(11-20)-oriented CaHgBr2 surface (R-3m), film thickness 10.4 Å | HSE12s+SOC (remark: doubtful: it includes the strain energy of another functional's geometry) | γ_surf 0.23 J/m^2
(001)-oriented HfFeGe surface (P4/nmm), film thickness 12.4 Å | DFT-LDA | average DOS within approximately ±0.2 eV of the Fermi level 0.410 states/eV per atom
InScO3 (R3m) | DFT-LDA (remark: doubtful: it includes the strain energy of another functional's geometry) | heat of formation -2.87 eV/atom
Tl2PdBr4 (P4/mmm), Tl_Pd[0], pure-element reservoirs, 28-atom supercell | HSE06 hybrid DFT | defect formation energy 0.54 eV
NiMoO4 (nickel(II) molybdate) (Cmcm), (110) facet, film thickness 9.4 Å | optB88-vdW (remark: doubtful) | E_vac − E_CBM 5.01 eV
Mo3Ga4 (Immm) | HSE06 hybrid DFT (remark: doubtful: it includes the strain energy of another functional's geometry) | heat of formation 0.06 eV/atom
PbVAsO6 (P312), Li_i[0], pure-element reservoirs, 27-atom supercell | r²SCAN+rVV10 | defect formation energy -2.71 eV
SnSb2Te4 (R-3m), Pt_Sb, 12.5% Pt-doped | HSE06 hybrid DFT | calculated electronic gap between occupied and empty levels 0.000 eV
(001)-oriented V2CuGa surface (P2_1/m), film thickness 8.3 Å | vdW-DF3-opt1 (remark: doubtful: it includes the strain energy of another functional's geometry) | γ_surf 1.35 J/m^2
Ca3Pt2Ga9 (C2/m), Ta_Ca (16-fold site), 1 out of 6 | vdW-DF-C09 | average DOS within approximately ±0.4 eV of the Fermi level 0.312 states/eV per atom
(10-11)-oriented Sc4Pt2Ag surface (R-3m), film thickness 3.9 Å | r2SCAN meta-GGA (remark: doubtful: it includes the strain energy of another functional's geometry) | γ_surf 1.34 J/m^2
Fe3Pt4Cu (P4/mmm) | rMS-RPBEl (remark: doubtful: it includes the strain energy of another functional's geometry) | heat of formation -0.29 eV/atom
Pb3Zn2S2Te3 (Cm), neutral Pb-on-Te antisite (site 3 of 3), 30-atom cell, from the pure elements | HSE06 hybrid DFT | defect formation energy 2.07 eV
(10-10)-oriented BaLa2Se3 surface (P-3m1), film thickness 7.5 Å | AM05 | electron work function 2.28 eV
CaHfO3 (calcium hafnium oxide) (R-3), (11-20) facet, film thickness 8.3 Å | AM05 (remark: doubtful: it includes the strain energy of another functional's geometry) | γ_surf 1.28 J/m^2
NaAcPo2 (R-3m) | r2SCAN meta-GGA | mean atomic volume 39.4 Å³ per atom